Calculated properties

r2SCAN+rVV10 predicts that the monoclinic SrGa₄O₇(100)/monoclinic Ga₂O₃(100) interface has a work of separation (WoS) of 1.46 J/m^2, a minimum atom–atom distance between film and substrate of 1.94 Å and an interface dipole potential of 1.25 eV.